{"formula": "OPtZr6", "sg": "P-1", "xc": "r²SCAN", "color coordinate L*": 79, "a* value": 0.00, "CIE b*": 2, "metric chroma C*ab": 2}
{"formula": "Pt9Sc2Sr", "sg": "R-3m", "xc": "r²SCAN", "color coordinate L*": 84, "a* value": 1, "CIE b*": 5, "metric chroma C*ab": 5}
{"formula": "Pd3Cu2Au8", "sg": "P2/m", "xc": "r²SCAN", "color coordinate L*": 81, "a* value": 0.00, "CIE b*": 6, "metric chroma C*ab": 6}
{"formula": "Ir3TaZr2", "sg": "Immm", "xc": "r²SCAN", "color coordinate L*": 76, "a* value": 1, "CIE b*": -2, "metric chroma C*ab": 2}
{"formula": "PtS-type OPt", "xc": "r²SCAN", "color coordinate L*": 64, "a* value": -1, "CIE b*": -7, "metric chroma C*ab": 7}
{"formula": "Sc2AgGa3", "sg": "P3m1", "xc": "r²SCAN", "color coordinate L*": 79, "a* value": -2, "CIE b*": 4, "metric chroma C*ab": 5}
{"formula": "Ti4InC2Se", "sg": "P-6m2", "xc": "r²SCAN", "color coordinate L*": 75, "a* value": 1, "CIE b*": 8, "metric chroma C*ab": 8}
{"formula": "B6Ce5Fe2", "sg": "R-3m", "xc": "r²SCAN", "color coordinate L*": 77, "a* value": 1, "CIE b*": 0.00, "metric chroma C*ab": 1}
{"formula": "GeMnPt", "sg": "P-6m2", "xc": "r²SCAN", "color coordinate L*": 77, "a* value": -2, "CIE b*": 0.00, "metric chroma C*ab": 2}
{"formula": "HfN3Ti2", "sg": "Immm", "xc": "r²SCAN", "color coordinate L*": 89, "a* value": -6, "CIE b*": 47, "metric chroma C*ab": 48}
{"formula": "AlIr4MgSc2", "sg": "P4/mmm", "xc": "r²SCAN", "color coordinate L*": 80, "a* value": 1, "CIE b*": 17, "metric chroma C*ab": 17}
{"formula": "AlB4Mo3", "sg": "Pmmm", "xc": "r²SCAN", "color coordinate L*": 79, "a* value": 0.00, "CIE b*": 0.00, "metric chroma C*ab": 0.00}